r2SCAN+rVV10 predicts that the reaction Y-O-H* + TiCl4 → Y-O-TiCl3* + HCl (next cycle's ligand exchange; following O-H* + YCp3 → O-Y(C5H5)2* + CpH and then O-Y(C5H5)2* + H2O → O-Y(C5H5)(OH)* + CpH and then O-Y(C5H5)(OH)* + H2O → O-Y(OH)2* + CpH; the grafted Y is bonded to three O and one OH of the surface) on α-cristobalite SiO2(101) with 4.9 single silanols per nm² (1.63 nm² cell) (remark: a surface group had already gained or lost an atom, unlike in the equation; the starting fragment isn't quite the equation's) has a vacuum-aligned highest occupied eigenvalue of the slab in the final state without any gas-phase product of -7.61 eV, a vacuum-referenced LUMO level of the slab after the step and desorption of any gaseous product of -3.82 eV and a change in slab dipole per cell along the outward normal from before to after the step, once any volatile product has left of -0.32 e Å.
r²SCAN predicts that polar orthorhombic (Pca21) Hf0.5Zr0.5O2 with uncompensated vacancies on 3.12% of the O sites ((111) film at 0% biaxial strain, one quasi-random Hf16Zr16O62 cell, uniform polarization reversal through the tetragonal structure) (remark: the same calculation in r2SCAN+rVV10 missed its lab check; real films switch at far lower fields) has an intrinsic Ec from the steepest slope of the path (forward) of 14.5 MV/cm and an intrinsic coercive field from the maximum slope of the switching path, backward of 14.6 MV/cm.
ωB97M-V/SMD//B3LYP-D4 gives the aqueous cleavage of the Si-Cl bond of Si(SiH3)3-Cl (a cluster model of silicon after a halogen's etch) by H3PO4 (3 further explicit waters, etchant at 1 mol/L, associative path) (remark: this method missed its lab check; rough, as its top isn't a saddle) a maximum Gibbs energy rise from the reactants or any minimum to a later transition state at 25 °C of 52.3 kJ/mol, a log10 of the Eyring rate constant per bond (s⁻¹) at 25 °C and 1 M etchant of 3.6 and a per-bond log_10(k_TST/L mol⁻¹ s⁻¹) at 25 °C in the dilute limit of 3.6.
harmonic transition-state theory on optB88-vdW//rev-vdW-DF2 predicts that the reaction RhCl(CO)2* → RhCl(CO)* + CO* on Al/Rh-terminated RhAl(110) precovered with 11.9 H per nm² (1.01 nm² cell) (remark: the same calculation in rev-vdW-DF2 missed its lab check on clean surfaces' barriers; the saddle has no imaginary mode on a rigid slab; may be too fast, as any rise to the separated fragments isn't counted) has a log10(k1/s⁻¹), forward step, T = 200 °C of 3.2, a log10(k1/s⁻¹), forward step, T = 300 °C of 4.9, a log10(k1/s⁻¹), forward step, T = 400 °C of 6.1 and a base-10 logarithm of the reaction probability per incident gas molecule at 300 °C, if not blocked by the layer of 0.0.
HSE06 on r2SCAN geometries predicts that an O atom (bonded to 2 Ga and 1 Zn; 3.53 Å from the defect) at interstitial H (charge -1; as a hydroxyl; nearest metals Ga at 2.4 Å, Ga at 2.5 Å, Ga at 2.9 Å, Ga at 3.0 Å and Ga at 3.2 Å) in amorphous Ga-Zn mixed oxide with a molar Ga-to-Zn ratio of 5:1 (remark: such values missed their lab check; a learned potential made the glass; metals trap two of the electrons; includes a lasting rearrangement of the glass; the sign means little, as η is near 1) has a ¹⁷O C_Q of -5.32 MHz.
optB88-vdW//rev-vdW-DF2 gives the reaction H2* → 2 H* on I-precovered (4.9 nm⁻²), Al/Ir-terminated IrAl(110) (slab area 1.02 × 10⁻¹⁴ cm² per cell) (remark: the same calculation in rev-vdW-DF2 missed its lab check on clean surfaces' barriers; it may split as it lands) an activation barrier relative to the adsorbed reactant of 1.16 eV.
r2SCAN+rVV10 predicts that the etch step *Ga + *NH + HF(g) + H2O(g) → *Ga-F + *NH-H + H2O(g) (HF splitting its H-F bond over Ga and NH, with H2O as the proton's relay) on (10-10) surface of GaN with one OH bonded to each outermost gallium atom and one H to each outermost nitrogen atom (simulation box with 0.99 nm² in-plane area) (remark: not checked against measurements; a higher saddle may lie on the way; other bonds change too; the saddle may be that of another motion) has an energy barrier from the adsorbed reactants to the transition state of 1.05 eV, a TS energy relative to isolated reactants of -0.34 eV and an Ea,rev (from an intermediate) of 1.33 eV.
r²SCAN gives the recoil ejection of AlCl from the surface of chlorinated α-Al2O3(0001), with 5.1 terminal Cl and 5.1 bridging OH per nm² (kick along the outward normal to the group fragment of 1 Al and 1 Cl as a whole, which has 3 Al-O bonds to the surface and whose Al lies 2.09 Å below the highest atom, 1.37 nm² cell at 0 K) (remark: not checked against measurements) a frozen-atom removal energy (to take neutral fragment of 1 Al and 1 Cl far away with every atom frozen) of 10.96 eV.
HSE06 on r2SCAN geometries gives a Zn atom (bonded to 4 O; 3.45 Å from the defect) at an O vacancy holding two H (charge +2; as one H on metal and a hydroxyl; the missing O was bonded to 4 Zn; nearest metals Zn at 1.8 Å, Zn at 1.9 Å, Zn at 2.1 Å, Zn at 2.4 Å and Zn at 3.4 Å) in amorphous Ga-Zn mixed oxide with a molar Ga-to-Zn ratio of 1:2 (remark: such values missed their lab check; a learned potential made the glass) a ⁶⁷Zn quadrupolar coupling constant C_Q of 32.5 MHz.
rev-vdW-DF2 gives the band of the rock of NH2 bonded to Si (3 modes per cell) at the reacting site before the step N-H* + Mo(NtBu)2(NMe2)2 → N-Mo(NtBu)2(NMe2)* + HNMe2 on β-Si3N4(0001) with NH2 and NH coverages of 6.0 and 6.0 nm⁻² (computational cell 1.5 nm² in area) (remark: such values missed their lab check in r2SCAN+rVV10) an ω_harm (intensity-weighted mean) of 862 cm^-1.
HSE06 on r2SCAN geometries predicts that a Ga atom (bonded to 4 O at 1.82 to 1.83 Å) in a-InGaZnO (In:Ga:Zn = 3:2:1) (quenched structure 8, no defects) (remark: such values missed their lab check; a learned potential made the glass) has a ⁷¹Ga quadrupolar coupling constant C_Q of 10.3 MHz.
r2SCAN+rVV10 predicts that the reaction Si-H* + Mg(EtCp)2 → Si-Mg(EtCp)* + EtCpH (ligand exchange on a hydrogen-ended surface) on H-saturated Si(100)-2×1 (two H per dimer, one on each Si) (simulation box cross-sectional area: 1.18 nm2) (remark: its k-points omit Γ, so the gap may be too wide) has a vacuum-referenced LUMO level of the slab after the step and desorption of any gaseous product of -3.19 eV.